{"formula": "CdInPS", "sg": "R3m", "case": "mobile electrons", "xc": "HSE06 + spin-orbit coupling", "thermopower at room temperature for a doping level of 1e+18 cm⁻³ [μV/K]": -229, "thermopower at room temperature for a doping level of 1e+19 cm⁻³ [μV/K]": -80, "thermopower at room temperature for a doping level of 1e+20 cm⁻³ [μV/K]": -22}
{"formula": "RuIrF6", "sg": "P312", "case": "at 300 K", "xc": "r2SCAN", "third- to second-order force ratio F_3/F_2 in percent at classical thermal displacements": 17, "100 × τ_4ph⁻¹/τ_total⁻¹ for heat-carrying modes": 12, "percentage of κ_lat carried by phonon coherences": 2}
{"formula": "ErPtSb", "sg": "F-43m", "case": "mobile electrons", "xc": "r2SCAN + spin-orbit coupling", "remark": "The undoped crystal's own electrons and holes change the coefficient by 10 μV/K or more up to 10¹⁸ per cm³ at 600 K and up to 10¹⁹ at 900 K, and the second set's often at heavier doping and lower temperature too. Those values hang on the gap, and on giving electrons and holes the same relaxation time. In the DFT code and without spin-orbit coupling, HSE06 gives these bands a gap of 0.67 eV", "thermopower at 600 K for a doping level of 1e+18 cm⁻³ [μV/K]": -104, "thermopower at 600 K for a doping level of 1e+19 cm⁻³ [μV/K]": -191, "thermopower at 600 K for a doping level of 1e+20 cm⁻³ [μV/K]": -209, "thermopower at 600 K for a doping level of 1e+21 cm⁻³ [μV/K]": -126}
{"formula": "Sr2CuF6", "sg": "Cmce", "xc": "r2SCAN", "√⟨u²⟩ per Cartesian component for Sr at 298 K [Å]": 0.087, "√⟨u²⟩ per Cartesian component for Cu at 298 K [Å]": 0.095, "√⟨u²⟩ per Cartesian component for F at 298 K [Å]": 0.131}